DFT results

Compound & Space group & Method & Remark & Computed energy gap [eV] \\
\hline
calcium bromide & Pnma & LDA & doubtful: it relaxed to a cell whose proportions differ from the given one's by over 8% & 4.14 \\